Simulation summary

When a free-standing (101) slab of tetragonal (P42/nmc) ZrO₂ with 10 cation layers (indexed on a 3.6 × 3.6 × 5.2 Å cell, bare) is calculated with r²SCAN+rVV10 (remark: not checked against measurements), the effective co-ordination number of cation layer 1, counting inwards from each face and averaging the two is 6.0, the effective co-ordination number of cation layer 2, counting inwards from each face and averaging the two is 6.9, the effective co-ordination number of cation layer 3, counting inwards from each face and averaging the two is 6.8, the effective co-ordination number of cation layer 4, counting inwards from each face and averaging the two is 6.7 and the effective co-ordination number of cation layer 5, counting inwards from each face and averaging the two is 6.7.
We ran r²SCAN+rVV10 on a free-standing (101) slab of tetragonal (P42/nmc) Hf₀.₅Zr₀.₅O₂ with 8 cation layers (indexed on a 3.6 × 3.6 × 5.2 Å cell, Hf and Zr in alternate planes, with 4 H2O taken up on each face per 45 Å² cell) (remark: not checked against measurements) and found that its effective co-ordination number of cation layer 1, counting inwards from each face and averaging the two is 6.1, its effective co-ordination number of cation layer 2, counting inwards from each face and averaging the two is 6.6, its effective co-ordination number of cation layer 3, counting inwards from each face and averaging the two is 6.65 and its effective co-ordination number of cation layer 4, counting inwards from each face and averaging the two is 6.7.
We ran r²SCAN+rVV10 on an unsupported (-101) nanosheet comprising 3 cationic layers of m-HfO₂ (P21/c) (bare) (remark: not checked against measurements; the film left that phase as it relaxed, and what it became depends on the search) and found that its effective co-ordination number of cation layer 1, counting inwards from each face and averaging the two is 5.1 and its effective co-ordination number of cation layer 2, counting inwards from each face and averaging the two is 6.7.